{"formula": "rock-salt strontium selenide", "sg": "Fm-3m", "xc": "HSE06", "magnetic moment per atom [μ_B/atom]": 0.00}
{"formula": "boron monoselenide", "sg": "C2/m", "xc": "HSE06+D3", "magnetic moment per atom [μ_B/atom]": 0.00}